| Formula | System | Method | Remark | Binding energy of the defect to the domain wall, positive for attraction [eV] |
|---|---|---|---|---|
| Al in place of Zr paired with a vacancy of O at the 180° domain wall on (010) in polar orthorhombic (Pca21) ZrO2 | with the tetragonal pattern reversed and the polar layers in register, which is locally Pbca, charge +1, defect at (0, 0, 0) and (-0.25, -0.25, -0.25) of the non-polar parent's cell, 3-fold O site, one defect per 54 Å² of wall | HSE06 on r2SCAN+rVV10 geometries | not checked against measurements; the defect partly reverses its neighbours; the defect changes its form as the wall passes; a layer can be half reversed, so the wall's places are only nominal; a lower form, in which an atom hops or much of the host moves, isn't counted; uncorrected for its images' field, which can attract the wall | -0.083 |